| Crystal | Symmetry | Case | experimental value | Method | Remark | Theoretical band gap [eV] |
|---|---|---|---|---|---|---|
| Au1 Ti4 Zn3 | P4/mmm | - | - | rev-vdW-DF2 | - | 0.00 |
| La1 Mn1 N1 Si1 | P4/nmm | uniaxial [001] strain of -2.4% | - | HSE06 | - | 0.00 |
| CaCoF6 | R-3m | on the lattice of BaCoF6 | - | TASK | - | 1.10 |
| Ba1 Ir1 K2 O5 | Immm | at a pressure of 2 GPa | - | r²SCAN | - | 0.00 |
| ZrTiPd2Si4 | Pm | - | - | PBEsol | - | 0.00 |
| C4H6N2Te3 | P21/c | - | - | rVV10 | - | 1.17 |
| hexagonal Sb2Te | - | uniaxial [11-20] strain of +1.5% | - | rVV10 | - | 0.00 |
| Al1 Ga1 S1 Se1 Te1 | P1 | -0.5% (100) biaxial strain | - | HSE06 | - | 2.86 |
| Hf1 O2 | P42/nmc | +4.5% [001]/[110] shear strain | unstrained Hf1 O2 (monoclinic, P21/c): band gap = 6.0 eV (approximate) | MS2 | - | 4.98 |
| C1 S2 Sc4 Se1 | Imma | Imma-ordered, unlike-pair fraction 62% | - | r²SCAN | - | 0.00 |
| Hg2 S3 Sn4 Te3 | Pm | - | - | HSE06 | - | 0.78 |
| F4 Xe1 | I4/m | - | - | evGW@r2SCAN | - | 8.81 |
| Cl6 Sn1 Ti1 | Fm-3m | - | - | HSE06 | - | 2.53 |
| Hg3 Pb1 S2 Se2 | Cmm2 | - | - | LDA | - | 0.37 |
| C28H22O2S4 | P21/c | at a pressure of 2 GPa | - | r2SCAN+D3(BJ) | - | 1.11 |
| Ca1 O1 Pd1 S2 | Cmcm | - | - | rVV10 | - | 0.00 |
| LiNiC2O6 | R-3 | - | - | WC | - | 0.00 |
| As1 Cd1 I1 | P21/m | -1.5% (001) biaxial strain | - | LDA | - | 0.00 |
| In3N2As | I4/mmm | - | - | HSE06 | - | 0.00 |
| Cd5NiO6 | P31m | - | - | optB88-vdW+U | doubtful: the run may have ended in a false, metastable or unconverged electronic or spin state | 0.00 |
| TiCo2NiSi5 | P3m1 | - | - | HSE06 | - | 0.00 |
| Co1 Ga2 Ti6 | P-62m | - | - | HSE06 | - | 0.00 |
| Ca2Ni2O5 | P4/mmm | +3.6% biaxial strain in the (110) plane, other dimensions held | - | AM05 | - | 0.00 |
| tetragonal MoGe2 | - | uniaxial [100] strain of -1.5% | unstrained MoGe2 (phase not stated): band gap = 0 eV (metallic, no gap) | TASK | - | 0.00 |
| Mn1 S4 Ti1 V1 | Cm | - | - | PBEsol | - | 0.00 |
| Hg2 P4 Si1 Sn1 | I-4 | - | - | PBE0 | - | 1.82 |
| Cr1 N5 Ti3 V1 | R3m | - | - | WC | - | 0.00 |
| Au3 La4 Ru1 | Pmm2 | - | - | TM | - | 0.00 |
| Ga1 Rh6 Ta1 | P4/mmm | - | - | HSE06 | - | 0.00 |
| W3As4 | I4/mmm | on the lattice of W3Si4 | - | rev-vdW-DF2 | - | 0.00 |
| PbTi2SnO6 | Fm-3m | at 4 GPa | - | r²SCAN | - | 1.51 |
| SrAu2GeS2Se2 | P21212 | P21212 order with 46% unlike pairs | - | HSE12s | doubtful: the cells may differ in a second way, such as a distortion that only some of them made, so their differences needn't come from the stated change | 2.46 |